Simulation summary

We ran r2SCAN+rVV10 on a free-standing (100) slab of polar orthorhombic (Pca21) HfO2 with 6 cation layers (polar axis along c, 1×2 supercell, clean surfaces, 1 Mg substituting for Hf in the second cation layer, 1 O vacancy, both per 51 Å² supercell) (remark: not checked against measurements) and found that its mean Mg ECoN is 4.9, its mean Mg bond distance is 2.002 angstrom, its average net Bader charge per Mg atom is 1.68 e, its min. V_O–Mg spacing is 2.14 angstrom and its average change in host bond vectors far from the dopant sites is 0.05 angstrom.
We ran r2SCAN+rVV10 on a substrate-free film of 6 cation layers cut parallel to (10-10) from a wurtzite-type ZnO crystal (P63mc) (2x1 cell, bare film, Mg-doped at 1 Zn sites, cell area 34 Å², dopants in the 2nd cation layer) (remark: not checked against measurements) and found that its mean Mg ECoN is 4.0, its mean Mg bond distance is 1.957 angstrom, its average net Bader charge per Mg atom is 1.66 e and its average change in host bond vectors far from the dopant sites is 0.00 angstrom.